Computed values

| compound | symmetry | functional | result |
|---|---|---|---|
| SnGe3S2TeSe | Cm | PBEsol | theoretical density 5.551 g/cm³; mean nearest-neighbour distance 2.667 angstrom; length of lattice vector a 26.87 angstrom; b-axis length 3.969 angstrom; unit-cell edge length c 6.842 angstrom; angle β between the conventional lattice vectors a and c 95.18 degrees |
| Mn2Co3Ge | P-3m1 | HSE06 | calculated VBM–CBM gap 0.00 eV |